{"compound": "Ni3Cr2O6", "space_group": "C2/m", "method": "r2SCAN+U", "D_calc [g/cc]": 5.83}
{"compound": "LiPbF3", "space_group": "P63mc", "method": "r2SCAN+rVV10", "D_calc [g/cc]": 7.53, "decomposition energy (negative if stable) [meV per atom]": 18, "cohesive energy [eV per atom]": 4.29}
{"compound": "LiMnSnS4", "space_group": "Imma", "method": "DFT (PBE)", "D_calc [g/cc]": 3.71, "decomposition energy (negative if stable) [meV per atom]": 17, "cohesive energy [eV per atom]": 3.68, "density of states at the Fermi energy [per eV per atom]": 0.22}
{"compound": "Cs2PbHgF6", "space_group": "Fm-3m", "method": "DFT (r2SCAN)", "D_calc [g/cc]": 6.28, "decomposition energy (negative if stable) [meV per atom]": 0, "cohesive energy [eV per atom]": 3.45}